Calculations on RbAg5Se3 (P4/nbm) (r2SCAN structure) with r2SCAN + spin-orbit coupling + Boltzmann transport with a constant mean free path (remark: not checked against measurements; its Fermi surface is small, so slight doping could change this greatly) yield a transverse orbital magnetoresistance Δρ/ρ at Bλ = 100 T nm (averaged over three axes) of 3.0 %, a transverse orbital magnetoresistance Δρ/ρ at Bλ = 1000 T nm (averaged over three axes) of 120 %, a longitudinal orbital magnetoresistance Δρ/ρ at Bℓ = 100 T nm, averaged over three axes of 0.78 % and a longitudinal orbital magnetoresistance Δρ/ρ at Bℓ = 1000 T nm, averaged over three axes of 12 %. Calculations on one F atom replacing one O atom in amorphous In-Ga-Zn oxide (In:Ga:Zn atomic ratio 1:2:1) (at an O site originally bonded to Zn at 1.99 Å, In at 2.16 Å, Ga at 2.18 Å, In at 2.23 Å, Fermi level at the conduction band minimum, against ½F2 and ½O2) with HISS (remark: a learned potential made the glass; not checked against measurements; one site in one model; includes a lasting rearrangement of the glass) yield a defect formation energy E^f[X^q] for q = -1 of -0.44 eV. With DFT (LDA), we obtain for antipolar Pbca HfO2 co-doped with 3.12% La and 3.12% Sc on the cation sublattice and charge-compensated by 1.56% vacancies on the O sublattice (stress-free, one quasi-random Hf30LaScO63 cell) (remark: not checked against measurements) a relative energy with respect to the ferroelectric Pca2_1 phase of -17.0 meV per formula unit. Calculations on interstitial Cl in amorphous In-Ga-Zn-O with an In:Ga:Zn atomic ratio of 1:4:1 (at a site where it rests at charge -1 as a chloride ion, with Cl bonded to Ga at 2.29 Å, Fermi level at the conduction band minimum, against ½Cl2) with DFT-HSE06 (remark: a learned potential made the glass; not checked against measurements; one site in one model) yield a defect formation energy E^f[X^q] for q = -1 of -0.68 eV.